r2SCAN run on ferroelectric LiNbO₃, Y-for-Nb substitution finished: d_NN(Y–O) at q = 0 = 2.14 Å, displacement of Y from the lattice site in charge state 0 = 0.03 Å
DD-RSH-CAM run on rhombohedral ZnInGaO₄ in No. 160, Y-for-In substitution (remark: this charge state isn't settled) finished: d_NN(Y–O) at q = +2 = 2.15 Å, displacement of Y from the lattice site in charge state +2 = 0.38 Å